[r2SCAN] Mg8Ir2Pt (Immm): volume = 17.6 Å³/atom
[r2SCAN+U] Tl3PuF7 (Cm): volume = 20.2 Å³/atom
[r2SCAN] IrCu5 (C2/m): volume = 12.1 Å³/atom
[r2SCAN+rVV10] C15H13Cl3EuN3O (P-1): volume = 11.1 Å³/atom
[r2SCAN] HfNF (R-3m): volume = 11.5 Å³/atom
[r2SCAN] VMnP2 (Pmc21): volume = 13.9 Å³/atom
[r2SCAN+rVV10] Rb2SrCeTe4 (P2/m): volume = 39.8 Å³/atom
[r2SCAN] Ta3Ir (Pm-3n): volume = 17.0 Å³/atom
[r2SCAN+rVV10] Cs3Bi3NpSe8 (R-3m): volume = 35.2 Å³/atom
[r2SCAN] MgCo4In6 (I-42m): volume = 19.5 Å³/atom
[r2SCAN] YCu4In8 (I4/mmm): volume = 19.9 Å³/atom
[r2SCAN] Sc2CrNpO8 (Cmmm): volume = 11.8 Å³/atom